Computed values

With DFT-PBEsol, we obtain for a (100)-cut slab of BCPdY (thickness: approx. 9 Å, indexing: ordered cell, substitution: Cu for outermost Pd) an average nearest-neighbor distance ⟨d<sub>NN</sub>⟩ of 1.858 Å, a geometric thickness (center to center of the outermost atoms) of 7.280 Å and a distance from a substituted site to the nearest host atom in the film of 2.131 Å.

With DFT-r2SCAN, we obtain for RhRu<sub>2</sub>(10-10) surface (#164) (film thickness 9.3 Å) an average nearest-neighbor distance ⟨d<sub>NN</sub>⟩ of 2.600 Å, a film thickness t from the outermost nuclear positions of 7.548 Å and a shortest interatomic distance d<sub>min</sub> of 2.556 Å.

Calculations on a (100)-cut slab of Ga<sub>2</sub>HfY<sub>2</sub> (thickness: approx. 14 Å, indexing: ordered cell, substitution: Al for outermost Ga) with DFT-PBEsol yield an average nearest-neighbor distance ⟨d<sub>NN</sub>⟩ of 2.778 Å, a geometric thickness (center to center of the outermost atoms) of 13.19 Å and a distance from a substituted site to the nearest host atom in the film of 2.626 Å.

Calculations on the (010) surface of Ca3Al2Si2 (Immm) (8.9 Å film) with DFT-r2SCAN yield an average nearest-neighbor distance ⟨d<sub>NN</sub>⟩ of 2.710 Å, a film thickness t from the outermost nuclear positions of 6.900 Å and a shortest interatomic distance d<sub>min</sub> of 2.437 Å.

With DFT-r2SCAN, we obtain for the (100) surface of K2NaCdF6 (I4/m) (9.0 Å film) an average nearest-neighbor distance ⟨d<sub>NN</sub>⟩ of 2.220 Å, a film thickness t from the outermost nuclear positions of 8.085 Å and a shortest interatomic distance d<sub>min</sub> of 2.047 Å.

Calculations on the (110) surface of CoNi3Si4 (Pmc21) (8.5 Å film) with DFT-r2SCAN yield an average nearest-neighbor distance ⟨d<sub>NN</sub>⟩ of 2.230 Å, a film thickness t from the outermost nuclear positions of 7.647 Å and a shortest interatomic distance d<sub>min</sub> of 2.168 Å.

With DFT-r2SCAN, we obtain for AuGa<sub>2</sub>Pd<sub>2</sub>(100) surface (#127) (film thickness 7.1 Å) an average nearest-neighbor distance ⟨d<sub>NN</sub>⟩ of 2.587 Å, a film thickness t from the outermost nuclear positions of 6.009 Å and a shortest interatomic distance d<sub>min</sub> of 2.566 Å.

With DFT-HSE06, we obtain for CsI<sub>3</sub>Ni(10-10) surface (#194) (film thickness 6.8 Å) (remark: not the ground state) an average nearest-neighbor distance ⟨d<sub>NN</sub>⟩ of 2.986 Å, a film thickness t from the outermost nuclear positions of 4.262 Å and a shortest interatomic distance d<sub>min</sub> of 2.733 Å.

With DFT-PBEsol, we obtain for a (10-10)-cut slab of BiCa (approximately 13 Å thick, with Mg on the outermost Ca sites) an average nearest-neighbor distance ⟨d<sub>NN</sub>⟩ of 3.108 Å, a geometric thickness (center to center of the outermost atoms) of 8.945 Å and a distance from a substituted site to the nearest host atom in the film of 2.969 Å.

With DFT-r2SCAN, we obtain for the (110) surface of Sc2ZrPd3 (P4/mmm) (9.1 Å film) an average nearest-neighbor distance ⟨d<sub>NN</sub>⟩ of 2.740 Å, a film thickness t from the outermost nuclear positions of 7.139 Å and a shortest interatomic distance d<sub>min</sub> of 2.673 Å.

With DFT-r2SCAN, we obtain for ordered CoGe<sub>0.2</sub>Si<sub>0.8</sub>(101) surface (#83) (film thickness 9.7 Å) an average nearest-neighbor distance ⟨d<sub>NN</sub>⟩ of 2.282 Å, a film thickness t from the outermost nuclear positions of 9.177 Å and a shortest interatomic distance d<sub>min</sub> of 2.188 Å.

With DFT-HSE06, we obtain for the (001) surface of Ca2GeS4 (Fddd) (7.5 Å film) an average nearest-neighbor distance ⟨d<sub>NN</sub>⟩ of 2.380 Å, a film thickness t from the outermost nuclear positions of 6.154 Å and a shortest interatomic distance d<sub>min</sub> of 2.206 Å.

Calculations on Cd<sub>4</sub>S<sub>4</sub>TeZn(010) surface (#44) (film thickness 8.3 Å) with DFT-HSE06 yield an average nearest-neighbor distance ⟨d<sub>NN</sub>⟩ of 2.473 Å, a film thickness t from the outermost nuclear positions of 7.032 Å and a shortest interatomic distance d<sub>min</sub> of 2.306 Å.

With DFT-PBEsol, we obtain for Ca<sub>2</sub>MgSr<sub>2</sub>(100) surface (#139) (film thickness 8.3 Å) an average nearest-neighbor distance ⟨d<sub>NN</sub>⟩ of 3.664 Å, a film thickness t from the outermost nuclear positions of 7.091 Å and a shortest interatomic distance d<sub>min</sub> of 3.569 Å.

With DFT-r2SCAN, we obtain for FePt<sub>3</sub>V<sub>2</sub>(010) surface (#65) (film thickness 5.7 Å) (remark: not the ground state) an average nearest-neighbor distance ⟨d<sub>NN</sub>⟩ of 2.706 Å, a film thickness t from the outermost nuclear positions of 3.906 Å and a shortest interatomic distance d<sub>min</sub> of 2.705 Å.

Calculations on sodium manganese trichloride(0001) surface (#148) (film thickness 12.3 Å) with DFT-HSE06 yield an average nearest-neighbor distance ⟨d<sub>NN</sub>⟩ of 2.575 Å, a film thickness t from the outermost nuclear positions of 9.287 Å and a shortest interatomic distance d<sub>min</sub> of 2.453 Å.

Calculations on the (001) surface of BaYBi (I4/mmm) (9.1 Å film) with DFT-r2SCAN yield an average nearest-neighbor distance ⟨d<sub>NN</sub>⟩ of 3.441 Å, a film thickness t from the outermost nuclear positions of 6.403 Å and a shortest interatomic distance d<sub>min</sub> of 3.329 Å.

With DFT-r2SCAN, we obtain for the (11-20) surface of ZrAuCu (P-6m2) (6.7 Å film) an average nearest-neighbor distance ⟨d<sub>NN</sub>⟩ of 2.673 Å, a film thickness t from the outermost nuclear positions of 4.663 Å and a shortest interatomic distance d<sub>min</sub> of 2.577 Å.

With r²SCAN+D3(BJ), we obtain for a sheet of Ta7Se12 (C2/m) (1 layer) an average nearest-neighbor distance ⟨d<sub>NN</sub>⟩ of 2.574 Å, a geometric thickness (center to center of the outermost atoms) of 9.810 Å and a lattice parameter a of 5.959 Å.

Calculations on ordered Cd<sub>0.8</sub>Zn<sub>0.2</sub>Te(010) surface (#8) (film thickness 6.8 Å) with DFT-HSE06 yield an average nearest-neighbor distance ⟨d<sub>NN</sub>⟩ of 2.729 Å, a film thickness t from the outermost nuclear positions of 5.002 Å and a shortest interatomic distance d<sub>min</sub> of 2.599 Å.

Calculations on Cl<sub>6</sub>Mn<sub>2</sub>Pb(11-20) surface (#162) (film thickness 6.4 Å) with DFT-r2SCAN yield an average nearest-neighbor distance ⟨d<sub>NN</sub>⟩ of 2.456 Å, a film thickness t from the outermost nuclear positions of 5.374 Å and a shortest interatomic distance d<sub>min</sub> of 2.385 Å.

Calculations on the (110) surface of ScPt2In (P4/mmm) (7.3 Å film) with DFT-r2SCAN yield an average nearest-neighbor distance ⟨d<sub>NN</sub>⟩ of 2.767 Å, a film thickness t from the outermost nuclear positions of 5.335 Å and a shortest interatomic distance d<sub>min</sub> of 2.718 Å.

Calculations on F<sub>6</sub>Mg<sub>2</sub>Pb(11-20) surface (#162) (film thickness 10.6 Å) with DFT-r2SCAN yield an average nearest-neighbor distance ⟨d<sub>NN</sub>⟩ of 1.999 Å, a film thickness t from the outermost nuclear positions of 9.556 Å and a shortest interatomic distance d<sub>min</sub> of 1.898 Å.

Calculations on the (001) surface of Mo3Al2C (P4132) (3.4 Å film) with DFT-r2SCAN yield an average nearest-neighbor distance ⟨d<sub>NN</sub>⟩ of 2.277 Å, a film thickness t from the outermost nuclear positions of 2.606 Å and a shortest interatomic distance d<sub>min</sub> of 2.007 Å.